First-principles data

* Sr2GaTaO6 (space group I4/m): DFT-HSE06 theoretical direct gap Eg^dir 5.69 eV
* Ho2PdO4 (space group Cmce): DFT-HSE06 (remark: 4f levels left out) theoretical band gap 1.97 eV